We ran LDA on tetragonal CdSiN2 (I-42d) and found that its lowest ω_opt(Γ) (< 0 if imaginary) is 127.8 1/cm, its direction-averaged optical dielectric constant is 5.714, its mean long-wavelength refractive index is 2.390 and its refractive index difference ne − no is -0.073.

We ran r2SCAN on tetragonal HgFe2Y3 (P4/mmm) (remark: not the ground state; doubtful: it relaxed to a cell whose proportions differ from the given one's by over 8%) and found that its lowest ω_opt(Γ) (< 0 if imaginary) is 48.99 1/cm.

When tetragonal beryllium telluride (P42/mnm) (-1% uniaxial strain along [110]) is calculated with r2SCAN, the lowest ω_opt(Γ) (< 0 if imaginary) is 22.99 1/cm, the direction-averaged optical dielectric constant is 6.537 and the mean long-wavelength refractive index is 2.557. As measured, unstrained BeTe (F-43m) has a refractive index of 2.65 (at 589 nm). As measured, unstrained BeTe (zinc blende, F-43m) has an electronic permittivity of 7 (298 K, infrared reflection).

When orthorhombic VNb3C2N2 (Pmm2) is calculated with PET-OMat-S (machine-learned potential), the lowest ω_opt(Γ) (< 0 if imaginary) is 106.3 1/cm.

We ran PBEsol on Y3Sc2InN6 (C2/m) (+2.4% uniaxial strain along [010]) and found that its lowest ω_opt(Γ) (< 0 if imaginary) is -132.8 1/cm.

When orthorhombic Pt2Mo (Immm) (-3% uniaxial strain along [010]) is calculated with PET-OMAD-S (machine-learned potential), the lowest ω_opt(Γ) (< 0 if imaginary) is 115.0 1/cm.

We ran PBEsol on trigonal PbCoRuO6 (P312) (at 2 GPa) and found that its lowest ω_opt(Γ) (< 0 if imaginary) is 69.19 1/cm.

We ran PET-OMat-S (machine-learned potential) on monoclinic MgCaSrS3 (C2/c) (on the lattice of SrCaMgSe3) and found that its lowest ω_opt(Γ) (< 0 if imaginary) is -143.8 1/cm.

We ran PBEsol on monoclinic potassium dititanate (C2/m) and found that its lowest ω_opt(Γ) (< 0 if imaginary) is -30.28 1/cm, its direction-averaged optical dielectric constant is 3.594 and its mean long-wavelength refractive index is 1.896.

We ran PBEsol on ilmenite-type zinc metagermanate (+3% biaxial strain in the (11-20) plane, other dimensions held) and found that its lowest ω_opt(Γ) (< 0 if imaginary) is 97.07 1/cm, its direction-averaged optical dielectric constant is 4.643 and its mean long-wavelength refractive index is 2.155.

When monoclinic YLaLi2Se4 (P2/m) is calculated with MACE-MPA-0 (machine-learned potential), the lowest ω_opt(Γ) (< 0 if imaginary) is 40.27 1/cm.

When L12 Ir3V (at 3 GPa) is calculated with CHGNet 0.3.0 (machine-learned potential), the lowest ω_opt(Γ) (< 0 if imaginary) is 66.07 1/cm.